Crystal	Space group	System	Method	Remark	Result
Al4 N1 P2 Sb1	No. 156	with the lattice vectors of Ga4NP2Sb	DFT (r2SCAN)	-	near-Fermi-level density of states (DOS, window half-width ≈ 0.2 eV) 0.086 states/eV per atom
B2 NiMn	Pm-3m	-0.8% uniaxial strain along [110]	hybrid DFT (HSE06)	-	near-Fermi-level density of states (DOS, window half-width ≈ 0.2 eV) 0.133 states/eV per atom; spin polarization near EF 100 %; highest spin magnetic moment among all atomic sites 4.068 Bohr magnetons; elastic strain energy 0.323 meV per atom; uniaxial stress (tension positive) -1.416 GPa
Cu4 Rh1 W1	No. 216	-	SCAN	-	near-Fermi-level density of states (DOS, window half-width ≈ 0.2 eV) 0.582 states/eV per atom
C4 Mo1 Si2 W1	No. 156	-	DFT (PBEsol)	-	near-Fermi-level density of states (DOS, window half-width ≈ 0.2 eV) 0.440 states/eV per atom; Hill shear modulus 77.33 GPa; E_Hill 209.1 GPa; elastic modulus C11 361.8 GPa; elastic modulus C12 149.2 GPa; elastic modulus C13 157.5 GPa
Al1 Cr3	No. 223	-	AM05	-	near-Fermi-level density of states (DOS, window half-width ≈ 0.2 eV) 0.681 states/eV per atom
Al2 Cu1 Ir1 Mo2	No. 22	-	r2SCAN+SOC	-	near-Fermi-level density of states (DOS, window half-width ≈ 0.2 eV) 0.406 states/eV per atom
C1 Hf2 N2 Ta1	No. 139	-	SCAN	-	near-Fermi-level density of states (DOS, window half-width ≈ 0.2 eV) 0.249 states/eV per atom
Pt5 W1	No. 189	+3% axial strain in the [1-100] direction	OFR2	-	near-Fermi-level density of states (DOS, window half-width ≈ 0.2 eV) 1.063 states/eV per atom; elastic strain energy 9.881 meV per atom; uniaxial stress (tension positive) 6.503 GPa
Co4 Ir1	No. 166	-	PBEsol+SOC	-	near-Fermi-level density of states (DOS, window half-width ≈ 0.2 eV) 1.329 states/eV per atom; highest spin magnetic moment among all atomic sites 1.724 Bohr magnetons; maximum absolute m_orb over all atomic sites 0.088 Bohr magnetons
In2 Te2 Zn3	No. 166	-	DFT (LDA)	-	near-Fermi-level density of states (DOS, window half-width ≈ 0.2 eV) 0.492 states/eV per atom
Hg3Sn2Se2Te3	R3m	-	DFT (PBEsol)	-	near-Fermi-level density of states (DOS, window half-width ≈ 0.2 eV) 0.333 states/eV per atom
Ni2 Te1 Y2	No. 187	+2% (0001) biaxial strain	DFT (PBEsol)	-	near-Fermi-level density of states (DOS, window half-width ≈ 0.2 eV) 1.188 states/eV per atom; elastic strain energy 6.201 meV per atom; average in-plane normal stress (+ tensile, − compressive) 2.478 GPa
Mo2 N1 Sn1	No. 160	-	DFT (PBEsol)	-	near-Fermi-level density of states (DOS, window half-width ≈ 0.2 eV) 0.633 states/eV per atom; average vF 3.504 10⁵ m/s; intraband plasma frequency ωp (isotropic average) 4.333 eV; in-plane Drude plasma frequency 4.558 eV; Drude plasma frequency for light polarized along c 3.842 eV; ρ × λ (directional average) 10.82 10⁻¹⁶ Ω m²
Ca2 Cu1 Ga1 Rh1	No. 44	under an applied pressure of 0.5 GPa	hybrid DFT (HSE06)	-	near-Fermi-level density of states (DOS, window half-width ≈ 0.2 eV) 0.365 states/eV per atom
Au1 La3 Zn2	No. 123	-	DFT (LDA)	-	near-Fermi-level density of states (DOS, window half-width ≈ 0.2 eV) 0.981 states/eV per atom
ordered Ta0.75Nb0.25W	No. 25	-	DFT (r2SCAN)	-	near-Fermi-level density of states (DOS, window half-width ≈ 0.2 eV) 0.864 states/eV per atom
C1 Nb2 Zn1	No. 194	+1% (10-10) biaxial strain	WC	-	near-Fermi-level density of states (DOS, window half-width ≈ 0.2 eV) 0.383 states/eV per atom; elastic strain energy 2.760 meV per atom; average in-plane normal stress (+ tensile, − compressive) 3.083 GPa
Ag2 B1 C2	No. 139	with the lattice vectors of Mg2BC2	optB88-vdW	-	near-Fermi-level density of states (DOS, window half-width ≈ 0.2 eV) 0.550 states/eV per atom
Ga2 Mg3 Rh1	No. 71	+2% axial strain in the [100] direction	HSEsol	doubtful: it relaxed to a cell whose proportions differ from the given one's by over 8%	near-Fermi-level density of states (DOS, window half-width ≈ 0.2 eV) 0.368 states/eV per atom; elastic strain energy 1.637 meV per atom; uniaxial stress (tension positive) 1.065 GPa
Ti4Al3	P6/mmm	-	DFT (LDA)	-	near-Fermi-level density of states (DOS, window half-width ≈ 0.2 eV) 0.605 states/eV per atom; Hill shear modulus 103.8 GPa; E_Hill 246.5 GPa; elastic modulus C11 279.5 GPa; elastic modulus C12 47.47 GPa; elastic modulus C13 67.67 GPa
tantalum(IV) fluoride (TaF4)	No. 139	-3% (001) biaxial strain	vdW-DF3-opt1	-	near-Fermi-level density of states (DOS, window half-width ≈ 0.2 eV) 0.557 states/eV per atom; elastic strain energy 28.80 meV per atom; average in-plane normal stress (+ tensile, − compressive) -13.05 GPa
Ca1 Ga1 Rh2 Si1	No. 107	under an applied pressure of 15 GPa	DFT (LDA)	-	near-Fermi-level density of states (DOS, window half-width ≈ 0.2 eV) 0.396 states/eV per atom
trigonal barium silicide	No. 164	uniaxial ε_[11-20] = -2.4%, ε⊥ = 0	rMS-RPBEl	-	near-Fermi-level density of states (DOS, window half-width ≈ 0.2 eV) 0.277 states/eV per atom; average vF 5.677 10⁵ m/s; elastic strain energy 6.037 meV per atom; uniaxial stress (tension positive) -3.167 GPa
Ti2WNbRu4	P4/mmm	-	r2SCAN+D3(BJ)	-	near-Fermi-level density of states (DOS, window half-width ≈ 0.2 eV) 1.276 states/eV per atom